Computed values

- Q³ α-cristobalite SiO2(101) surface (4.9 SiOH nm⁻²), band of the bend of OH bonded to Si (mixed with the Si-O stretch of OH bonded to Si; motion of the slab's own bonds; one mode per cell) at the reacting site after the step O-MoOCl3* + H2S → O-MoOCl2(SH)* + HCl (earlier: MoOCl4 binds at O-H and loses Cl as HCl), cell area 1.6 nm²: r²SCAN+rVV10 (remark: the product may have lower forms; less sure, as it couples to atoms that were held) assigned motion's contribution to the vibrational band 41 %